DFT results

| Crystal | Theory | Remark | Static dielectric constant |
|---|---|---|---|
| amorphous Zn₂₀Ge₁₀.₄Si₉.₆O₆₀ | r²SCAN | a learned potential made the glass | 9.37 |
| amorphous Zn₁₉.₂Si₈.₆W₇.₅Ga₂.₃O₆₂.₄ | r²SCAN | a learned potential made the glass | 8.69 |